Calculated properties

PBEsol run on ordered RuGe0.25Si0.75 (space group R3), Sb-for-Si substitution (SbSi), on 1 of 12 sublattice sites finished: length of lattice vector a = 6.723 Å, unit-cell parameter c = 8.299 Å, average bond length at the dopant site (13 nearest neighbors) = 2.808 Å, relative variation of the volume per atom = 2.218 %
r²SCAN run on GeIn2Te4, sheet finished: length of lattice vector a = 4.255 Å, thickness between the outermost atoms = 10.36 Å
rVV10 run on Ge2Sc2Te5 (space group P-3m1) finished: length of lattice vector a = 4.235 Å, unit-cell parameter c = 17.25 Å
PBEsol run on alpha-gallium oxide (space group R-3c) finished: length of lattice vector a = 5.006 Å, unit-cell parameter c = 13.46 Å [lab value: a = 4.983, c = 13.423 Å (α, corundum)]
PBE run on tantalum titanium silicide (TaTi3Si4) (space group Pmmm), Mg-for-Ti substitution (MgTi) (site 1 of 3), on 1 of 12 sublattice sites finished: length of lattice vector a = 3.645 Å, lattice constant b = 4.368 Å, unit-cell parameter c = 7.560 Å, average bond length at the dopant site (12 nearest neighbors) = 2.842 Å, relative variation of the volume per atom = 0.447 %
r²SCAN run on tantalum niobium carbide (TaNbC) (space group P3m1) finished: length of lattice vector a = 3.123 Å, unit-cell parameter c = 4.963 Å
PBEsol run on Pb7S5Te2 (space group P-1), Cu-for-Pb substitution (CuPb) (next to 5 S and 1 Te), on 1 of 14 sublattice sites finished: length of lattice vector a = 4.244 Å, lattice constant b = 7.398 Å, unit-cell parameter c = 12.66 Å, average bond length at the dopant site (6 nearest neighbors) = 2.773 Å, relative variation of the volume per atom = -2.296 %
PBEsol run on copper zinc gallium selenide (CuZn2GaSe4) (space group R3m), Al-for-Zn substitution (AlZn) (site 1 of 2), +1% biaxial strain in the (0001) plane (indexed on the ordered cell), 25% Al doping finished: length of lattice vector a = 4.031 Å, unit-cell parameter c = 40.54 Å, average bond length at the dopant site (4 nearest neighbors) = 2.475 Å, relative variation of the volume per atom = 5.241 %